First-principles data

DFT-HSE06 predicts that the (110) surface plane of NbO-type WN (12.5 Å thick layer) has a calculated band gap of 0.00 eV. PBEsol+DMFT predicts that Ti3S5Te (P31m) has a calculated band gap of 0.00 eV. DFT-PBEsol predicts that the (100) surface plane of BaMgSnAs2 (Cmc2_1) (9.1 Å thick layer) has a calculated band gap of 0.47 eV. DFT-HSE06 predicts that the (10-10) surface plane of NbIrIn (P-62m) (6.7 Å thick layer) has a calculated band gap of 0.00 eV. DFT-r2SCAN predicts that a (11-20) film of Mg2YAs2 (about 11 Å thick (on the ordered crystal's own axes), with Al for the outermost Mg) has a calculated band gap of 0.00 eV. DFT-HSE06 gives ordered Ga0.2Al0.8N (Immm) a calculated band gap of 4.59 eV. DFT-r2SCAN predicts that the (110) surface plane of Ta8Ir (I4/mmm) (20.5 Å thick layer) has a calculated band gap of 0.00 eV. DFT-HSE06 gives a (001) film of Sc2ZrN3 (about 10 Å thick ({110} on the underlying cubic axes)) a calculated band gap of 0.00 eV. DFT-HSE06 gives CaRuIrSi2 (I-4m2) a calculated band gap of 0.00 eV. DFT-HSE06 gives the (11-20) surface plane of LuPtP (P-6m2) (8.1 Å thick layer) a calculated band gap of 0.00 eV. DFT-HSE06 gives a (11-20)-cut slab of MgScIr2Ga2 (t ≈ 9 Å, outermost Ga atoms replaced with Ge) a calculated band gap of 0.00 eV. GW (G0W0@HSE06) gives Cd2Si2SbPAs2 (C2) a calculated band gap of 1.41 eV. HISS predicts that Hf3WC4 (C2/m) has a calculated band gap of 0.00 eV. DFT-HSE06 gives CsAu2As (Cmcm) a calculated band gap of 1.57 eV. DFT-HSE06 predicts that the (110) surface plane of Ru2CoCuAl4 (P4mm) (6.3 Å thick layer) has a calculated band gap of 0.00 eV. DFT-HSE06 predicts that the (100) surface plane of Cu2InAlS4 (I-42m) (5.4 Å thick layer) has a calculated band gap of 2.31 eV.